Computed values

Mg2Zn3CdS2Se4 [P1], -4.5% biaxial strain in the (100) plane, other dimensions held / DD-RSH-CAM / theoretical minimum direct band gap 3.732 eV